{"compound": "BiCu2LaO2Se2", "space_group": "P4mm", "method": "DFT (r2SCAN)", "formation energy per atom [eV atom⁻¹]": -1.5}